Relaxed structures from a DFT study of a vacancy of O next to interstitial H in Sc2O3 (Ia-3)

They can include metastable forms, forms that only their symmetry keeps from distorting, and reference structures, such as a clean host or a free molecule. Many lattices were held, and may come from another functional. Learned potentials proposed many of the starting structures, and made any amorphous part.

A supercell with the defect (1 H, 95 O and 64 Sc atoms, charge +1), relaxed in r2SCAN:
160
Lattice="9.8337 0 -9.8337 -9.8337 -9.8337 0 -9.8337 0 -9.8337" pbc="T T T"
O -1.395 -1.289 -18.727
O -3.98 -3.53 -18.379
O -6.2 -5.867 -18.28
Sc -11.943 -9.832 -17.21
Sc -2.807 -4.915 -17.206
Sc -9.84 -7.372 -16.855
Sc -4.918 -2.46 -16.858
O -8.551 -8.896 -16.143
O -6.205 -3.98 -16.148
O -3.627 -0.936 -16.139
O -5.858 -8.44 -16.047
O -3.978 -6.316 -16.046
O -0.936 -1.394 -16.038
O -11.239 -8.548 -15.674
O -8.443 -6.206 -15.688
O -3.521 -3.632 -15.692
Sc -4.918 -4.922 -14.754
Sc -7.376 -2.812 -14.751
Sc -2.453 -2.124 -14.768
Sc 0.009 -0.001 -14.758
Sc -4.919 -9.829 -14.748
Sc -7.376 -7.723 -14.748
Sc -2.459 -7.024 -14.749
Sc -4.916 -0.01 -14.748
O -3.525 -8.544 -13.814
O -6.31 -6.205 -13.815
O -1.385 -3.63 -13.813
O 1.395 -1.292 -13.812
O -13.355 -8.539 -13.72
O -8.904 -8.442 -13.46
O -10.776 -6.305 -13.458
O -0.936 -6.311 -13.46
O -5.852 -3.521 -13.464
O -3.966 -1.407 -13.469
O -6.209 -8.894 -13.358
O -3.627 -5.852 -13.357
O -8.545 -3.979 -13.358
O 1.297 -3.987 -13.352
O -1.279 -0.946 -13.354
Sc -4.916 -7.374 -12.643
Sc 0.014 -2.474 -12.643
Sc -2.812 -9.832 -12.292
Sc -11.937 -4.904 -12.292
Sc -7.023 -4.918 -12.295
Sc -2.106 -4.917 -12.292
Sc -2.763 -0.056 -12.329
Sc 2.106 0 -12.294
Sc -9.836 -7.368 -11.944
Sc -0.001 -7.376 -11.938
Sc -4.922 -2.461 -11.948
Sc 4.919 -2.457 -11.942
O -11.187 -8.874 -11.205
O -1.29 -8.895 -11.226
O -8.546 -5.858 -11.231
O 1.307 -5.86 -11.223
O -3.627 -3.957 -11.229
O -6.202 -0.925 -11.218
O 3.625 -0.944 -11.227
H -13.822 -8.436 -11.112
O -3.981 -8.44 -11.122
O -5.855 -6.307 -11.122
O -10.77 -3.52 -11.124
O -0.935 -3.522 -11.122
O -8.896 -1.394 -11.123
O 0.934 -1.394 -11.122
O -8.461 -8.546 -10.773
O -11.222 -6.198 -10.766
O -1.39 -6.204 -10.771
O -6.312 -3.622 -10.776
O 3.525 -3.643 -10.771
O 6.308 -1.29 -10.773
O -3.525 -1.241 -10.777
Sc -0.006 -9.833 -9.83
Sc -12.205 -7.702 -9.764
Sc -2.46 -7.726 -9.834
Sc -7.377 -7.024 -9.833
Sc 2.456 -7.034 -9.831
Sc -14.74 -4.916 -9.832
Sc -9.826 -4.907 -9.835
Sc -4.919 -4.913 -9.835
Sc 0.004 -4.92 -9.833
Sc -12.291 -2.808 -9.833
Sc -2.454 -2.807 -9.833
Sc -7.397 -2.116 -9.841
Sc 2.463 -2.111 -9.832
Sc -4.954 -0.08 -9.768
Sc 0.008 -0.015 -9.836
Sc 4.917 0 -9.836
O -16.134 -8.562 -8.903
O -6.314 -8.545 -8.895
O -13.348 -6.213 -8.9
O -3.525 -6.202 -8.897
O -8.439 -3.628 -8.895
O 1.396 -3.63 -8.896
O -1.393 -1.286 -8.897
O -13.449 -8.897 -8.512
O -10.753 -8.435 -8.535
O -0.94 -8.44 -8.54
O -8.898 -6.308 -8.542
O 0.941 -6.316 -8.545
O -3.977 -3.514 -8.546
O -5.859 -1.408 -8.539
O 3.978 -1.397 -8.544
O -3.63 -8.896 -8.441
O -6.207 -5.853 -8.442
O -11.122 -3.979 -8.441
O -1.29 -3.977 -8.445
O -8.545 -0.941 -8.44
O 1.289 -0.937 -8.444
Sc -14.749 -7.377 -7.735
Sc -4.916 -7.375 -7.729
Sc -9.836 -2.46 -7.724
Sc 0.004 -2.463 -7.728
Sc -7.726 -4.918 -7.376
Sc -2.808 -4.919 -7.38
Sc 2.11 -4.921 -7.376
Sc -7.038 -0.001 -7.359
Sc -2.103 -0.01 -7.369
Sc 2.816 -0.002 -7.376
Sc -9.821 -7.368 -7.007
Sc -4.912 -2.467 -7.012
O -8.54 -8.899 -6.308
O -11.119 -5.854 -6.309
O -1.293 -5.856 -6.306
O -6.203 -3.979 -6.311
O -3.631 -0.927 -6.322
O -5.845 -8.446 -6.199
O -3.977 -6.314 -6.201
O -8.894 -3.526 -6.204
O 0.938 -3.524 -6.208
O -0.939 -1.391 -6.21
O -11.228 -8.545 -5.86
O -3.521 -3.623 -5.858
O -6.312 -1.289 -5.857
O -8.433 -6.209 -5.849
O 3.531 -1.288 -5.846
Sc -7.383 -7.739 -4.925
Sc -2.453 -7.021 -4.91
Sc -9.832 -4.92 -4.915
Sc -4.908 -4.901 -4.929
Sc 0.002 -4.913 -4.918
Sc -7.374 -2.811 -4.918
Sc -2.456 -2.101 -4.915
Sc -0.001 -0.002 -4.914
O -6.304 -6.208 -3.987
O -1.395 -3.623 -3.981
O 1.396 -1.288 -3.979
O -8.894 -8.442 -3.627
O -5.853 -3.525 -3.629
O -3.98 -1.393 -3.632
O -6.201 -8.89 -3.517
O -3.633 -5.847 -3.526
O -1.289 -0.935 -3.526
Sc -4.959 -7.328 -2.87
Sc 0.001 -2.457 -2.814
Sc -7.733 -9.831 -2.456
Sc -7.022 -4.912 -2.456
O -3.627 -3.981 -1.394
O -5.814 -6.354 -1.292
O -8.443 -8.547 -0.935
